At the r²SCAN level, Si3Ge2Sn (space group Imm2) shows a calculated minimum vertical band gap of 0.461 eV.

According to GGA-PBE, the NiCo2Si6 (11-20) surface (space group P-3m1) (3.8 Å film) has a mean nearest-neighbour distance of 2.293 Å, a separation of the film's two opposite outermost atomic planes of 2.122 Å and a smallest interatomic separation of 2.273 Å.

At the GGA-PBEsol level, a neutral F interstitial in Hf2GeSiO8 (space group I-4) (24-atom cell) shows a maximum atomic displacement in the host lattice of 0.611 Å.

At the SCAN level, the SiO2 (110) surface (space group C222_1) (4.4 Å film) shows an E_vac − E_CBM of 2.4 eV. Experiment gives SiO2 (amorphous) an electron affinity of 0.9 eV (300 K, approximate).

According to GGA-PBE, the (001) surface of MgTa2O6 (space group P42/mnm) (18.5 Å film) has a VBM depth below vacuum of 7.5 eV.

According to GGA-PBEsol, the (001) surface of Ni2GeSi (space group P21) (4.6 Å film) has a surface energy per unit area of 0.9 J m-2.

According to PBE+D3(BJ), In4TeSeS2 (space group P3m1) has a calculated band gap of 0.2 eV.

At the GGA-PBE level, substitutional Li on the Cu site (Li_{Cu}) in Cu2YBaO5 (space group P4/mmm) (1 in 8) shows a lattice parameter a of 3.886 Å, a unit cell dimension c of 7.565 Å, an average distance from the dopant site to its 5 nearest neighbors of 2.047 Å and an atomic volume change ΔΩ/Ω_0 of -0.276 %.

At the LAK level, tetragonal perovskite TiBaO3 shows a calculated band gap of 2.3 eV. In the lab, it shows a band gap of 3.2 eV (tetragonal).

According to SCAN, the ZrCs2I6 (111) surface (space group Fm-3m) (13.3 Å film) has a VBM depth below vacuum of 5.8 eV.

At the PET-OMat-S (machine-learned potential) level, HgRu2Si (space group P4/mmm) shows a G_H of 67.06 GPa, a Hill Young's modulus E_H of 177.8 GPa, an elastic modulus C11 of 295.2 GPa, an elastic modulus C12 of 124.4 GPa, an elastic modulus C13 of 123.0 GPa and an elastic modulus C33 of 217.6 GPa.

At the GGA-PBE level, a neutral Fe-site vacancy (V_{Fe}) in PdFe (space group R-3m) (32-atom cell) shows an electronic density of states near the Fermi level (within about 0.4 eV) of 1.000 states/eV per atom, a near-E_F spin polarization of -64.62 %, a total spin moment per cell of 48.52 μB and a largest atomic spin magnetic moment of 3.018 μB.